Calculations on a Mn–P defect pair (Mn_Ga–P_N) in wurtzite gallium nitride (P63mc) (charge 0, spin 2, about C3v symmetry, nucleus: Ga with 4 N at 1.92 to 1.96 Å, 3.25 Å from the atom with the most spin, mean of 6 alike) with DD-PBE0 on HSE06 geometries (remark: the isotropic part lacks core polarization) yield a ⁶⁹Ga isotropic hyperfine coupling of 17.8 MHz and a dipolar hyperfine coupling T(⁶⁹Ga) (A∥ = A_iso + 2T) of 1.06 MHz.